First-principles data

compound & symmetry & system & functional & remark & result \\
\hline
ScCd2 & P6/mmm & - & HSE & - & density of states within about 0.2 eV of the Fermi level 0.620 states/eV per atom; mean Fermi velocity 5.899 10⁵ m/s; shear modulus (Hill average) 37.71 GPa; Young's modulus (Hill average) 95.07 GPa; elastic constant C11 134.2 GPa; elastic constant C12 44.27 GPa \\
Hg3Se2Te & P3m1 & - & PET-OMat-S (machine-learned potential) & - & shear modulus (Hill average) 13.57 GPa; Young's modulus (Hill average) 36.31 GPa; elastic constant C11 60.52 GPa; elastic constant C12 27.37 GPa; elastic constant C13 23.92 GPa; elastic constant C33 64.91 GPa \\
InAlS2 & C2/m & - & TPSS & doubtful: it includes the strain energy of another functional's geometry & formation energy -0.82 eV/atom \\
Sr3Sc2O5S & P4/mmm & +1.5% biaxial strain in the (001) plane & HSE & - & calculated band gap 4.62 eV \\